Calculated properties

We ran HSE06 with spin-orbit coupling on the zinc indium tin nitride ZnInSnN<sub>3</sub> in Cm and found that its HSE06 direct–fundamental gap difference including SOC is 0.00 eV and its E<sub>g</sub>(HSE06) − E<sub>g</sub>(HSE06+SOC) is 0.00 eV.
When the Ba-Ca-Pb compound BaCaPb in Pnma is calculated with HSE06 with spin-orbit coupling, the HSE06 direct–fundamental gap difference including SOC is 0.06 eV and the E<sub>g</sub>(HSE06) − E<sub>g</sub>(HSE06+SOC) is 0.24 eV.